{"compound": "clean (110) face of TiO2 in the rutile structure", "system": "surface Ti atom (bonded to 5 O, and to O of the adsorbate; 1.0 Å below the adsorbate-free surface's top heavy atom) beside the adsorbed product of the step H2O → OH* + H* (H2O dissociates at a bond to H), coverage 0.87 per nm²", "method": "PBEsol ΔSCF on r²SCAN+rVV10 geometries", "remark": "the product may have lower forms; less sure, as electrons probably drifted into a level that the hole pulls down; less sure for a transition metal in a compound", "core-level Ti 2p3/2 binding-energy shift (relative to the substrate's own line) [eV]": 0.31}
{"compound": "Al2O3 (amorphous, 7.2 surface OH per nm²)", "system": "In atom (in C2H6In; bonded to 2 C, and to 2 O of the surface) of the adsorbed product of the step O-H* + InMe3 → O-InMe2* + CH4, coverage 0.90 per nm²", "method": "r²SCAN+rVV10", "remark": "one small patch, and a learned potential made the glass; the surface is metastable, as it has a lower form; the product may have lower forms", "shortest bond length In-C [Å]": 2.14, "longest bond length In-C [Å]": 2.15, "shortest bond length In-O (to the surface) [Å]": 2.18, "longest bond length In-O (to the surface) [Å]": 2.23, "height above the adsorbate-free surface's top heavy atom [Å]": -0.1}
{"compound": "Ga diffusion in bulk Ru", "method": "RPBE", "remark": "the same calculation in r2SCAN missed its lab check", "activation energy including any defect formation [eV]": 4.36}
{"compound": "diamond-cubic Ge", "space_group": "Fd-3m", "system": "S_Ge-O_i pair, in its lowest form at each charge", "method": "HSE06 hybrid DFT", "remark": "a charge isn't stable at this strain", "transition level above the valence band top at +2% biaxial strain in the (001) plane in the most favourable orientation (+2/+1) [eV]": -0.001}
{"compound": "tetragonal SrTiO3", "space_group": "I4/mcm", "system": "Re on Ti's site, charge +1, spin 1, about C1 symmetry, nucleus: Re with 6 O at 1.91 to 2.00 Å, part of the defect and with the most spin", "method": "r²SCAN on HSE06 geometries", "remark": "transition-metal guests' couplings missed their lab check; some of the distortion may be the host's own; the orbital term is left out, and may be large", "axial ¹⁸⁷Re hyperfine coupling b (A∥ = a + 2b) [MHz]": 94.0}
{"compound": "c-[C(O)CHCHCHCHCH]* → CHCHCHCHCHCO* on Rh(100)", "method": "r²SCAN+rVV10//rev-vdW-DF2", "remark": "the same calculation in rev-vdW-DF2 missed its lab check", "activation barrier from the adsorbed reactant [eV]": 1.15}
{"compound": "HfSiO4", "space_group": "I41/amd", "system": "La_Hf, charge 0, spin 1/2, about C1 symmetry, nucleus: O with 1 Si at 1.65 Å and 1 Hf at 2.09 Å, with the most spin", "method": "DD-PBE0 on HSE06 geometries", "remark": "the defect's images may have set the spin's place", "isotropic ¹⁷O hyperfine coupling a [MHz]": -57.8, "axial ¹⁷O hyperfine coupling b (A∥ = a + 2b) [MHz]": -93.2, "quadrupole coupling eQVzz/h of ¹⁷O [MHz]": -9.46, "net spin on the atom (in its Voronoi cell) [electrons]": 0.568}
{"compound": "ligand redistribution SiHCl(CH3)2(g) + BH3(g) → SiH2ClCH3(g) + BH2CH3(g)", "method": "PBE0-D3(BJ)//ωB97X-D3(BJ)", "remark": "not checked against measurements", "reaction enthalpy at 298 K [kJ/mol]": -6.1}
{"compound": "amorphous ternary oxide containing indium and gallium in a mole ratio of 1 to 1", "system": "O atom (bonded to 2 Ga; 2.33 Å from the defect) at an O vacancy with one H 2.5 Å away (charge -1; as H on metal; the missing O was bonded to 3 In; the metals nearest to the vacant site are In at 1.6 Å, In at 1.9 Å, In at 2.2 Å, Ga at 3.2 Å and In at 3.5 Å)", "method": "r2SCAN meta-GGA", "remark": "not checked against measurements; a learned potential made the glass; metals trap two of the electrons, and in HSE06 such forms are almost never as stable as charge +1; without the cell's charged background, about 0.2 eV higher per unit of positive charge; with the core hole its sign may differ", "initial-state O 1s binding-energy shift (relative to its element's mean in the defect-free film) [eV]": -0.62, "initial-state O 1s binding-energy shift (relative to the same atom without the defect) [eV]": -0.32}
{"compound": "oxygen interstitial (O_i) in the vicinity of the monolayer WSe2/a-HfO2 interface", "system": "0.2 Å into the monolayer WSe2 from interface 1, bonded to 1 Hf + 1 Se at charge 0, bonded to 3 Hf at charge -2", "method": "HSE06+D3(BJ)", "remark": "one site in one model; a metastable level; this method missed its lab check; includes rebonding", "vertical level above valence band of monolayer WSe2 (charge -1 to 0) [eV]": 0.24, "relaxation energy after the vertical transition (charge -1 to 0) [eV]": 0.91, "mass-weighted displacement ΔQ between the charge states (0/-1) [amu^½ Å]": 7.4}
{"compound": "wurtzite AlN", "system": "Sc_Al-V_N pair, charge -2, spin 1/2, about C1 symmetry, nucleus: N with 4 Al at 1.85 to 1.98 Å, 3.55 Å from the atom with the most spin", "method": "r²SCAN on HSE06 geometries", "remark": "in a test radical the isotropic part was over 25% off the all-electron value", "isotropic ¹⁴N hyperfine coupling a [MHz]": 24.8, "axial ¹⁴N hyperfine coupling b (A∥ = a + 2b) [MHz]": 2.18}
{"compound": "bare CoSi2(111), ending in a Si-Co-Si trilayer", "system": "ordered monolayer of the carboxylic acid C9H18O2 (R-COOH → RCOO* + ½ H2, R = octyl)", "method": "BEEF-vdW on rev-vdW-DF2 geometries", "remark": "not checked against measurements; a small difference, which magnifies errors", "reaction energy per added molecule (on going from 3.28 to 4.10 per nm², negative if favourable) [eV]": -3.0}
{"compound": "reaction Mo(CH2CHCH2)Cp(CO)2* → Mo(CH2CHCH2)(CO)2* + (Cp)* on Mo(321) precovered with 6.6 CO per nm²", "system": "1.67 nm² cell", "method": "harmonic transition-state theory on r²SCAN+rVV10//rev-vdW-DF2", "remark": "the same calculation in rev-vdW-DF2 missed its lab check on clean surfaces' barriers; the barrier may be far too high, as the path may not begin at the reactant's lowest pose; the path may rise further; any barrier to entering the layer is left out; only an estimate, as no saddle converged; may be too fast, as any rise to the separated fragments isn't counted", "log10 of the reaction probability per collision from the gas (300 °C, if the layer doesn't block it)": 0.0}
{"compound": "TiSi2(001) (Strukturbericht C54, clean surface)", "system": "surface Ti atom (bonded to 8 Si, and to F of the adsorbate; level with the adsorbate-free surface's top heavy atom) beside intact adsorbed SiF2, coverage 0.64 per nm²", "method": "r²SCAN ΔSCF on r²SCAN+rVV10 geometries", "remark": "its lab check passed, but had no case like this; the thin slab distorts; the surface is metastable, as it has a lower form; its calibration, in a metal, may not carry over; a bond of the surface opens", "core-level Ti 2p3/2 binding energy (from the Fermi level, calibrated to one measured line) [eV]": 454.03}
{"compound": "aminated m-HfO2(001) carrying 3.8 μ2-NH2 and 3.8 μ2-OH per nm²", "system": "band of the bend of NH bonded to two Hf and Si (the higher in wavenumber of 2 such; one mode per cell) at the reacting site after the step N-H* + SiMe3(NMe2) → N-SiMe3* + HNMe2, 1.1 nm² cell", "method": "rev-vdW-DF2", "remark": "not checked against measurements; the product may have lower forms", "infrared intensity (per cell, field normal to the surface) [km/mol]": 27}
{"compound": "TaN", "space_group": "Fm-3m", "system": "free-standing 0.61 nm diameter [100] nanowire, 12 atoms per repeat, as Ta6N6", "method": "r2SCAN meta-GGA", "remark": "not checked against measurements; partly reconstructed from the ideal cut", "excess energy over the bulk crystal (0 K) [eV/atom]": 0.666, "excess energy per nominal surface area (0 K) [J/m²]": 1.52}